Relaxed structures from a DFT study of B on Ge's site at the 90° Shockley partial in Ge (Fd-3m)

They can include metastable forms and reference structures, such as a clean host or a free molecule. Learned potentials proposed many of the starting structures, and made any amorphous part.

The defect in the dipole's cell (BGe575, charge +1), relaxed in r2SCAN:
576
Lattice="19.6666 -19.7399 -0.006 21.9507 19.7399 -0.0039 0 0 16.0607" pbc="T T T"
Ge 24.112 -13.544 0.041
Ge 19.492 -12.738 0.039
Ge 26.382 -12.664 0.029
Ge 12.454 -10.285 0.036
Ge 19.46 -10.272 -0.006
Ge 14.792 -9.45 -0.001
Ge 32.075 6.044 0.046
Ge 27.418 9.455 -0.001
Ge 22.749 10.282 -0.006
Ge 29.756 10.289 0.034
Ge 15.822 12.71 0.03
Ge 22.714 12.748 0.041
Ge 18.096 13.567 0.041
Ge 21.938 -16.85 0.105
Ge 17.286 -16.023 0.095
Ge 17.179 -13.559 0.05
Ge 7.802 -6.947 0.058
Ge 10.133 -6.042 0.052
Ge 10.122 -3.519 0.075
Ge 32.898 -3.145 0.074
Ge 5.277 -2.869 0.119
Ge 36.928 2.873 0.109
Ge 9.04 3.032 0.119
Ge 32.083 3.522 0.064
Ge 4.545 3.736 0.105
Ge 34.405 6.95 0.051
Ge 25.027 13.565 0.051
Ge 17.989 16.024 0.099
Ge 24.918 16.03 0.099
Ge 20.264 16.863 0.106
Ge 39.62 -0.412 0.2
Ge 2.586 0.424 0.208
Ge 4.94 -0.407 0.273
Ge 37.266 0.413 0.267
Ge 32.696 -0.713 0.526
Ge 9.486 0.654 0.552
Ge 30.336 -0.715 1.462
Ge 11.863 0.669 1.493
Ge 30.013 -3.154 1.616
Ge 27.659 -3.742 1.842
Ge 16.447 -0.411 1.762
Ge 23.406 -0.403 1.82
Ge 18.808 0.413 1.823
Ge 25.766 0.419 1.753
Ge 29.778 -10.21 1.93
Ge 25.235 -6.982 1.936
Ge 32.053 -7.022 1.87
Ge 20.664 -6.162 1.939
Ge 27.532 -6.177 1.898
Ge 20.783 -3.696 1.899
Ge 13.732 -3.629 1.901
Ge 16.134 -2.863 1.891
Ge 23.117 -2.858 1.883
Ge 19.102 2.868 1.886
Ge 26.079 2.869 1.887
Ge 12.308 3.052 1.863
Ge 28.481 3.633 1.894
Ge 21.435 3.707 1.895
Ge 14.619 3.762 1.875
Ge 14.677 6.204 1.918
Ge 21.548 6.172 1.942
Ge 16.98 7.001 1.939
Ge 23.878 6.995 1.95
Ge 10.122 7.115 1.935
Ge 12.421 10.293 1.917
Ge 22.954 -12.73 2.041
Ge 15.967 -10.274 2.012
Ge 22.918 -10.271 1.992
Ge 18.296 -9.455 1.996
Ge 11.289 -9.424 2.045
Ge 25.209 -9.428 1.978
Ge 18.334 -6.986 1.953
Ge 11.305 -6.914 2.047
Ge 34.343 -6.234 2.037
Ge 13.663 -6.115 1.96
Ge 34.223 -3.802 2.036
Ge 28.548 6.119 1.958
Ge 7.851 6.266 2.047
Ge 30.906 6.917 2.041
Ge 16.999 9.449 1.981
Ge 30.921 9.427 2.043
Ge 23.913 9.464 1.997
Ge 19.292 10.286 1.995
Ge 26.242 10.278 2.011
Ge 19.25 12.746 2.042
Ge 18.475 -16.849 2.111
Ge 20.77 -16.02 2.103
Ge 13.663 -13.595 2.067
Ge 20.659 -13.56 2.053
Ge 15.988 -12.751 2.051
Ge 6.591 -6.147 2.072
Ge 6.509 -3.67 2.113
Ge 36.465 -2.892 2.086
Ge 8.829 -2.767 2.123
Ge 33.372 2.75 2.102
Ge 5.689 2.9 2.123
Ge 35.69 3.666 2.099
Ge 7.912 3.832 2.114
Ge 26.217 12.753 2.053
Ge 21.546 13.569 2.054
Ge 21.43 16.031 2.105
Ge 23.727 16.856 2.115
Ge 1.469 -0.416 2.209
Ge 40.737 0.424 2.2
Ge 36.143 -0.437 2.292
Ge 6.051 0.445 2.304
Ge 8.431 -0.324 2.49
Ge 33.752 0.297 2.453
Ge 29.289 0.283 3.547
Ge 12.928 -0.311 3.575
Ge 26.889 -0.42 3.735
Ge 15.326 0.428 3.746
Ge 30.926 -3.908 3.807
Ge 26.586 -2.869 3.843
Ge 19.931 -0.416 3.837
Ge 22.284 0.426 3.834
Ge 28.631 -9.431 3.94
Ge 28.638 -7.011 3.914
Ge 30.956 -6.307 3.911
Ge 24.121 -6.144 3.936
Ge 17.286 -3.695 3.907
Ge 24.256 -3.683 3.883
Ge 19.646 -2.874 3.901
Ge 12.561 -2.762 3.9
Ge 29.652 2.741 3.882
Ge 15.67 2.876 3.874
Ge 22.57 2.883 3.9
Ge 17.989 3.696 3.896
Ge 24.93 3.704 3.9
Ge 11.259 3.939 3.895
Ge 18.094 6.159 3.942
Ge 11.261 6.342 3.931
Ge 13.572 7.061 3.921
Ge 13.565 9.487 3.931
Ge 26.372 -12.684 4.044
Ge 19.461 -10.272 4.009
Ge 26.341 -10.248 3.991
Ge 14.792 -9.451 4.015
Ge 21.774 -9.445 3.994
Ge 14.824 -6.965 3.972
Ge 21.809 -6.98 3.952
Ge 17.177 -6.164 3.955
Ge 25.034 6.172 3.954
Ge 20.405 6.993 3.953
Ge 27.388 6.97 3.969
Ge 20.437 9.458 3.998
Ge 27.418 9.455 4.015
Ge 15.866 10.271 3.99
Ge 22.749 10.282 4.009
Ge 29.756 10.288 4.049
Ge 15.828 12.707 4.037
Ge 21.934 -16.854 4.12
Ge 17.283 -16.024 4.109
Ge 17.179 -13.56 4.065
Ge 24.103 -13.555 4.056
Ge 19.492 -12.738 4.054
Ge 12.454 -10.286 4.051
Ge 7.802 -6.947 4.074
Ge 10.133 -6.042 4.068
Ge 10.122 -3.519 4.091
Ge 33.154 -3.035 4.101
Ge 5.277 -2.87 4.134
Ge 36.925 2.872 4.121
Ge 9.04 3.034 4.133
Ge 32.088 3.512 4.073
Ge 4.541 3.729 4.12
Ge 32.076 6.038 4.058
Ge 34.406 6.948 4.065
Ge 22.714 12.748 4.056
Ge 18.098 13.57 4.054
Ge 25.027 13.564 4.067
Ge 17.965 16.026 4.094
Ge 24.919 16.029 4.114
Ge 20.247 16.86 4.112
Ge 39.615 -0.413 4.212
Ge 2.585 0.421 4.223
Ge 4.94 -0.408 4.288
Ge 37.259 0.411 4.276
Ge 32.72 -0.657 4.553
Ge 9.486 0.655 4.567
Ge 30.345 -0.666 5.499
Ge 11.863 0.671 5.507
Ge 29.91 -3.05 5.839
Ge 16.448 -0.41 5.779
Ge 23.409 -0.404 5.834
Ge 18.809 0.413 5.838
Ge 25.769 0.417 5.768
Ge 29.773 -10.217 5.947
Ge 32.08 -7.08 5.937
Ge 27.535 -6.181 5.922
Ge 20.793 -3.696 5.909
Ge 27.596 -3.741 5.884
Ge 13.733 -3.629 5.917
Ge 16.137 -2.862 5.909
Ge 23.132 -2.86 5.89
Ge 19.102 2.868 5.902
Ge 26.082 2.867 5.901
Ge 12.307 3.053 5.878
Ge 28.487 3.621 5.902
Ge 21.435 3.706 5.911
Ge 14.618 3.766 5.886
Ge 14.674 6.21 5.927
Ge 15.969 -10.272 6.027
Ge 22.916 -10.272 6.008
Ge 18.298 -9.454 6.011
Ge 25.208 -9.431 5.994
Ge 18.336 -6.985 5.967
Ge 25.234 -6.983 5.951
Ge 20.667 -6.161 5.954
Ge 34.357 -6.247 6.049
Ge 13.663 -6.116 5.975
Ge 28.55 6.11 5.969
Ge 21.548 6.172 5.958
Ge 16.979 7.001 5.952
Ge 23.878 6.994 5.966
Ge 10.12 7.108 5.952
Ge 16.998 9.448 5.994
Ge 23.912 9.463 6.013
Ge 12.431 10.247 5.952
Ge 19.29 10.287 6.008
Ge 26.242 10.276 6.028
Ge 18.473 -16.85 6.126
Ge 20.768 -16.022 6.118
Ge 13.666 -13.59 6.083
Ge 20.657 -13.561 6.068
Ge 15.991 -12.748 6.066
Ge 22.953 -12.732 6.057
Ge 11.289 -9.425 6.06
Ge 11.305 -6.915 6.063
Ge 6.59 -6.147 6.087
Ge 34.282 -3.814 6.104
Ge 6.507 -3.671 6.129
Ge 36.508 -2.89 6.123
Ge 8.827 -2.768 6.138
Ge 33.377 2.768 6.125
Ge 5.688 2.897 6.139
Ge 35.696 3.673 6.116
Ge 7.911 3.828 6.13
Ge 7.849 6.261 6.064
Ge 30.907 6.913 6.054
Ge 30.921 9.425 6.057
Ge 19.25 12.747 6.056
Ge 26.216 12.752 6.069
Ge 21.546 13.57 6.068
Ge 21.422 16.031 6.113
Ge 23.721 16.854 6.126
Ge 1.466 -0.418 6.223
Ge 40.735 0.423 6.213
Ge 36.153 -0.436 6.312
Ge 6.05 0.444 6.32
Ge 8.431 -0.324 6.505
Ge 33.772 0.326 6.49
Ge 12.927 -0.309 7.589
Ge 29.289 0.308 7.589
Ge 26.887 -0.416 7.755
Ge 15.324 0.433 7.76
Ge 28.63 -7.018 7.94
Ge 30.947 -6.317 7.938
Ge 30.942 -3.917 7.909
Ge 17.295 -3.695 7.921
Ge 24.233 -3.682 7.913
Ge 19.66 -2.875 7.917
Ge 26.551 -2.862 7.887
Ge 12.56 -2.761 7.914
Ge 19.935 -0.417 7.852
Ge 22.288 0.423 7.85
Ge 29.652 2.759 7.91
Ge 15.666 2.883 7.89
Ge 22.573 2.881 7.916
Ge 17.988 3.697 7.911
Ge 24.934 3.701 7.916
Ge 11.258 3.936 7.911
Ge 11.26 6.339 7.949
Ge 13.576 7.043 7.945
Ge 19.461 -10.272 8.024
Ge 26.339 -10.25 8.008
Ge 14.793 -9.45 8.03
Ge 21.772 -9.445 8.011
Ge 28.63 -9.437 7.959
Ge 14.826 -6.964 7.987
Ge 21.809 -6.981 7.968
Ge 17.179 -6.164 7.97
Ge 24.121 -6.145 7.955
Ge 18.092 6.159 7.958
Ge 25.036 6.169 7.969
Ge 20.403 6.995 7.967
Ge 27.392 6.958 7.986
Ge 27.42 9.448 8.03
Ge 13.575 9.462 7.965
Ge 20.434 9.46 8.013
Ge 15.869 10.266 8.008
Ge 22.747 10.282 8.024
Ge 21.933 -16.856 8.135
Ge 17.284 -16.024 8.126
Ge 17.179 -13.559 8.081
Ge 24.102 -13.556 8.072
Ge 19.492 -12.738 8.07
Ge 26.371 -12.686 8.06
Ge 12.455 -10.285 8.067
Ge 7.802 -6.948 8.088
Ge 10.133 -6.043 8.083
Ge 10.121 -3.519 8.105
Ge 33.165 -3.023 8.131
Ge 5.272 -2.87 8.149
Ge 36.926 2.874 8.139
Ge 9.04 3.031 8.149
Ge 32.089 3.521 8.096
Ge 4.539 3.727 8.136
Ge 32.076 6.043 8.077
Ge 34.407 6.95 8.081
Ge 29.757 10.286 8.064
Ge 15.833 12.701 8.058
Ge 22.712 12.749 8.071
Ge 18.102 13.567 8.072
Ge 25.026 13.565 8.081
Ge 17.992 16.024 8.128
Ge 24.911 16.03 8.129
Ge 20.266 16.861 8.136
Ge 39.62 -0.414 8.229
Ge 2.582 0.42 8.237
Ge 4.937 -0.408 8.303
Ge 37.266 0.413 8.296
Ge 32.722 -0.647 8.575
Ge 9.486 0.653 8.583
Ge 30.348 -0.668 9.53
Ge 11.863 0.67 9.523
Ge 16.447 -0.409 9.791
Ge 25.772 0.417 9.793
Ge 27.536 -6.18 9.949
Ge 20.796 -3.695 9.934
Ge 27.598 -3.739 9.909
Ge 13.733 -3.629 9.929
Ge 29.913 -3.047 9.929
Ge 16.136 -2.862 9.919
Ge 23.135 -2.86 9.928
Ge 23.411 -0.404 9.854
Ge 18.808 0.413 9.851
Ge 19.102 2.868 9.916
Ge 26.083 2.866 9.921
Ge 12.307 3.053 9.895
Ge 28.49 3.614 9.936
Ge 21.435 3.707 9.924
Ge 14.617 3.767 9.909
Ge 15.969 -10.272 10.042
Ge 22.916 -10.271 10.024
Ge 29.773 -10.217 9.967
Ge 18.299 -9.454 10.027
Ge 25.208 -9.43 10.011
Ge 32.081 -7.08 9.961
Ge 18.337 -6.985 9.983
Ge 25.235 -6.982 9.97
Ge 20.668 -6.161 9.971
Ge 13.663 -6.115 9.99
Ge 28.552 6.106 9.993
Ge 14.673 6.21 9.957
Ge 21.548 6.172 9.971
Ge 16.979 6.999 9.97
Ge 23.878 6.995 9.979
Ge 10.12 7.108 9.969
Ge 16.998 9.447 10.014
Ge 23.912 9.463 10.027
Ge 12.431 10.246 9.972
Ge 19.29 10.286 10.026
Ge 26.242 10.277 10.039
Ge 18.473 -16.85 10.143
Ge 20.768 -16.021 10.134
Ge 13.666 -13.59 10.099
Ge 20.658 -13.56 10.084
Ge 15.991 -12.747 10.082
Ge 22.953 -12.731 10.073
Ge 11.289 -9.425 10.075
Ge 11.304 -6.915 10.078
Ge 34.358 -6.248 10.065
Ge 6.59 -6.147 10.101
Ge 34.287 -3.817 10.129
Ge 6.507 -3.671 10.142
Ge 36.511 -2.89 10.144
Ge 33.378 2.767 10.146
Ge 35.696 3.673 10.134
Ge 7.911 3.828 10.145
Ge 7.848 6.261 10.08
Ge 30.907 6.914 10.073
Ge 30.921 9.425 10.073
Ge 19.25 12.747 10.076
Ge 26.216 12.753 10.082
Ge 21.546 13.569 10.086
Ge 21.423 16.03 10.142
Ge 23.721 16.854 10.148
Ge 8.827 -2.768 10.152
Ge 1.467 -0.418 10.24
Ge 40.736 0.423 10.232
Ge 5.688 2.897 10.154
Ge 36.155 -0.436 10.329
Ge 6.05 0.444 10.334
Ge 8.43 -0.324 10.52
Ge 33.774 0.325 10.516
Ge 12.928 -0.311 11.604
Ge 29.304 0.27 11.642
Ge 26.893 -0.42 11.778
Ge 15.326 0.428 11.775
Ge 17.286 -3.695 11.935
Ge 24.261 -3.681 11.944
Ge 19.646 -2.873 11.93
Ge 26.593 -2.867 11.935
Ge 12.561 -2.762 11.929
Ge 19.93 -0.416 11.866
Ge 22.283 0.426 11.864
Ge 29.658 2.735 11.942
Ge 15.67 2.876 11.905
Ge 22.57 2.883 11.93
Ge 17.989 3.696 11.926
Ge 24.93 3.704 11.931
Ge 11.258 3.939 11.927
Ge 19.462 -10.271 12.04
Ge 26.341 -10.247 12.024
Ge 14.792 -9.45 12.045
Ge 21.775 -9.444 12.027
Ge 28.631 -9.43 11.977
Ge 14.825 -6.964 12.002
Ge 21.811 -6.979 11.984
Ge 28.638 -7.011 11.966
Ge 30.957 -6.311 11.964
Ge 17.177 -6.164 11.984
Ge 24.123 -6.142 11.974
Ge 30.933 -3.911 12.01
Ge 18.094 6.159 11.974
Ge 25.034 6.172 11.983
Ge 11.26 6.342 11.966
Ge 20.405 6.994 11.982
Ge 27.388 6.969 11.998
Ge 13.571 7.062 11.97
Ge 13.564 9.489 12
Ge 20.437 9.458 12.029
Ge 27.418 9.455 12.043
Ge 15.867 10.268 12.025
Ge 22.749 10.282 12.039
Ge 17.284 -16.023 12.142
Ge 17.18 -13.559 12.096
Ge 24.103 -13.554 12.087
Ge 19.493 -12.737 12.085
Ge 26.372 -12.684 12.076
Ge 12.454 -10.286 12.082
Ge 7.802 -6.947 12.103
Ge 10.133 -6.042 12.098
Ge 10.121 -3.519 12.12
Ge 32.09 3.516 12.118
Ge 32.076 6.04 12.094
Ge 34.406 6.949 12.097
Ge 29.756 10.289 12.079
Ge 15.831 12.701 12.078
Ge 22.713 12.748 12.087
Ge 18.098 13.569 12.09
Ge 25.027 13.565 12.097
Ge 24.918 16.029 12.144
Ge 21.934 -16.854 12.15
Ge 33.17 -3.034 12.154
Ge 5.277 -2.87 12.165
Ge 39.618 -0.413 12.247
Ge 36.926 2.873 12.157
Ge 9.04 3.034 12.166
Ge 4.54 3.729 12.151
Ge 17.968 16.025 12.163
Ge 20.25 16.86 12.16
Ge 4.939 -0.408 12.319
Ge 2.584 0.421 12.253
Ge 37.264 0.412 12.316
Ge 32.722 -0.657 12.592
Ge 9.486 0.655 12.598
Ge 11.863 0.67 13.538
Ge 30.355 -0.756 13.578
Ge 16.448 -0.411 13.807
Ge 25.765 0.418 13.806
Ge 20.782 -3.696 13.942
Ge 13.732 -3.629 13.946
Ge 16.134 -2.863 13.936
Ge 23.116 -2.858 13.931
Ge 23.405 -0.402 13.866
Ge 18.808 0.413 13.868
Ge 19.102 2.868 13.932
Ge 26.08 2.869 13.933
Ge 12.308 3.052 13.909
Ge 28.482 3.633 13.942
Ge 21.435 3.707 13.94
Ge 14.619 3.762 13.92
Ge 22.92 -10.269 14.041
Ge 29.776 -10.211 13.984
Ge 18.297 -9.454 14.041
Ge 25.212 -9.424 14.027
Ge 18.334 -6.986 13.997
Ge 25.24 -6.978 13.986
Ge 32.048 -7.02 14.031
Ge 20.664 -6.161 13.985
Ge 27.538 -6.168 13.972
Ge 13.663 -6.115 14.005
Ge 27.682 -3.731 13.952
Ge 28.548 6.118 14.001
Ge 14.677 6.204 13.965
Ge 21.548 6.173 13.987
Ge 16.98 7.001 13.985
Ge 23.878 6.995 13.995
Ge 10.121 7.113 13.985
Ge 16.999 9.449 14.03
Ge 23.912 9.464 14.043
Ge 12.418 10.294 14.009
Ge 19.292 10.286 14.04
Ge 20.77 -16.02 14.149
Ge 13.665 -13.592 14.114
Ge 20.66 -13.559 14.1
Ge 15.99 -12.749 14.097
Ge 22.955 -12.728 14.088
Ge 15.968 -10.273 14.057
Ge 11.289 -9.424 14.09
Ge 11.305 -6.914 14.093
Ge 34.346 -6.244 14.075
Ge 6.591 -6.146 14.117
Ge 7.851 6.265 14.096
Ge 30.906 6.918 14.086
Ge 30.921 9.428 14.087
Ge 26.242 10.278 14.056
Ge 19.25 12.745 14.091
Ge 26.217 12.753 14.098
Ge 21.546 13.57 14.101
Ge 18.476 -16.848 14.158
Ge 34.237 -3.818 14.185
Ge 6.509 -3.67 14.158
Ge 30.049 -3.158 14.168
Ge 36.47 -2.894 14.18
Ge 8.828 -2.767 14.168
Ge 40.738 0.425 14.246
Ge 33.378 2.758 14.165
Ge 5.689 2.899 14.17
Ge 35.694 3.67 14.15
Ge 7.912 3.831 14.161
Ge 21.431 16.031 14.152
Ge 23.727 16.856 14.16
Ge 1.469 -0.416 14.255
Ge 36.148 -0.436 14.347
Ge 6.051 0.445 14.35
Ge 8.431 -0.324 14.535
Ge 33.768 0.312 14.538
Ge 12.928 -0.311 15.62
Ge 29.29 0.314 15.612
Ge 26.89 -0.422 15.785
Ge 15.326 0.428 15.791
Ge 24.23 -3.682 15.941
Ge 19.647 -2.874 15.946
Ge 26.55 -2.872 15.915
Ge 12.56 -2.761 15.945
Ge 19.93 -0.416 15.882
Ge 22.282 0.426 15.88
Ge 29.647 2.763 15.941
Ge 15.67 2.876 15.92
Ge 22.57 2.883 15.946
Ge 17.989 3.696 15.942
Ge 24.93 3.705 15.945
Ge 11.259 3.937 15.941
Ge 26.363 -10.221 16.038
Ge 21.772 -9.445 16.041
Ge 28.657 -9.387 15.989
Ge 14.825 -6.964 16.018
Ge 21.807 -6.98 15.998
Ge 28.699 -6.958 15.97
Ge 17.177 -6.165 16
Ge 24.117 -6.144 15.985
Ge 30.949 -6 15.97
B 30.959 -3.911 15.96
Ge 17.286 -3.696 15.951
Ge 18.094 6.159 15.988
Ge 25.035 6.173 15.999
Ge 11.261 6.339 15.979
Ge 13.575 7.048 15.975
Ge 20.405 6.994 15.998
Ge 27.388 6.969 16.014
Ge 13.572 9.47 15.995
Ge 20.437 9.459 16.044
Ge 15.866 10.273 16.039
